{"formula": "monoclinic Ga2S3", "sg": "Cc", "xc": "DFT-r2SCAN", "valence band edge slope dE_v/dT at 300 K with fixed lattice parameters [meV/K]": 0.49, "ZPR_v at fixed lattice constants [meV]": 97, "fixed-lattice ΔE_VBM(300 K) [meV]": 203}
{"formula": "cubic Mg4P6N12Te", "sg": "I-43m", "case": "free holes", "xc": "r²SCAN with spin–orbit coupling", "Seebeck coefficient S at T = 300 K and doping concentration 1e+18 cm⁻³ [μV/K]": 650, "Seebeck coefficient S at T = 300 K and doping concentration 1e+19 cm⁻³ [μV/K]": 452, "Seebeck coefficient S at T = 300 K and doping concentration 1e+20 cm⁻³ [μV/K]": 260, "Seebeck coefficient S at T = 300 K and doping concentration 1e+21 cm⁻³ [μV/K]": 103}